Computed values

Formula, Space group, Case, Method, Remark, Formation energy [eV atom⁻¹], observed
PdV6Ta2, "Immm, no. 71", -, r2SCAN meta-GGA, -, -0.08, -
AuRhGeSe4, Imma, -, WC, doubtful: it includes the strain energy of another functional's geometry, -0.23, -
Y3Li5, "Amm2, no. 38", -, r²SCAN-L, doubtful: it includes the strain energy of another functional's geometry, 0.16, -
Ca2SF2, P-3m1, -, SG4, doubtful: it includes the strain energy of another functional's geometry, -3.12, -
Re6Cs4Se13, "C2/c, no. 15", -, SCAN, doubtful: it includes the strain energy of another functional's geometry, -0.74, -
WTiTaZrC4, "Cm, no. 8", -, DFT (PBEsol), -, -0.65, -
Y4Ge2N, "I4/mmm, no. 139", -, DFT (PBEsol), -, -1.08, -
Al5Ni4Ru, "C2/m, no. 12", -, r²SCAN+rVV10, -, -0.68, -
Mo2TiSi6, "C222, no. 21", -, PET-OMat-S (machine-learned potential), -, -0.50, -
ordered Ga0.75Al0.25P0.25Sb0.75, "P3m1, no. 156", -, BEEF-vdW, doubtful: it includes the strain energy of another functional's geometry, -0.18, -
AgLaF4, "P4/mmm, no. 123", -, SG4, doubtful: it includes the strain energy of another functional's geometry, -2.95, -
BiInAg, "Immm, no. 71", -, vdW-DF3-opt1, doubtful: it includes the strain energy of another functional's geometry, 0.04, -
MoNbN2, "P6_3/mmc, no. 194", -, PET-MAD-S 1.6 (machine-learned potential), -, -0.92, -
Fe4SiGe3, Im-3m, -, rMS-RPBEl, -, -0.12, -
MgCd2S3, Cmc21, -, r²SCAN+rVV10+SOC, doubtful: it includes the strain energy of another functional's geometry, -1.13, -
In5Ga3Se6S2, P3m1, -, r²SCAN+D3(BJ), -, -0.68, -
W2MgCaO8, "I-4, no. 82", -, DFT (PBEsol), -, -2.53, -
Pd2NiSi4, "C2/m, no. 12", -, HSE06 hybrid DFT, doubtful: it includes the strain energy of another functional's geometry, -0.39, -
Bi4Ta2O11, P-1, -, r2SCAN meta-GGA, -, -2.10, -
Zr6CN2, "P-31m, no. 162", -, DFT-LDA, doubtful: it includes the strain energy of another functional's geometry, -1.22, -
AlTaTiN, "P-6m2, no. 187", -, GAM, doubtful: it includes the strain energy of another functional's geometry, -0.59, -
GeP, "R-3m, no. 166", "atomically thin sheet, 1L nanosheet", r²SCAN+D3(BJ), -, 0.05, -
ZnN6, "C2, no. 5", -, DFT-LDA, doubtful: it includes the strain energy of another functional's geometry, 0.13, ZnN6 (phase not stated): formation enthalpy = 52 kcal/mol (298.15 K)
NaBi2NbO6, P21/c, -, GAM, doubtful: it includes the strain energy of another functional's geometry, -1.60, -
Pd2MnO6, "P-31m, no. 162", -, r²SCAN+rVV10, -, -1.00, -
Al5Co6Ti, "Cmmm, no. 65", -, DFT-LDA, doubtful: it includes the strain energy of another functional's geometry, -0.62, -
Mo3TaTi, "Fmm2, no. 42", -, PET-MAD-S 1.6 (machine-learned potential), -, -0.09, -
CaPS3, "C2/m, no. 12", "atomically thin sheet, 1L nanosheet", PET-MAD-S 1.6+D3(BJ) (machine-learned potential), -, -1.23, -
InAgSe2, "Pna2_1, no. 33", -, r2SCAN meta-GGA, -, -0.53, InAgSe2 (I-42d): formation enthalpy = -241.8 kJ/mol
LaRhNiSnAs, P4/nmm, -, DFT-LDA, doubtful: it includes the strain energy of another functional's geometry, -0.83, -
Ni2CoFe3Ge3, "Amm2, no. 38", -, r²SCAN+rVV10, -, -0.07, -
IrRhIn2, Fm-3m, -, HSE06 hybrid DFT, doubtful: it includes the strain energy of another functional's geometry, -0.43, -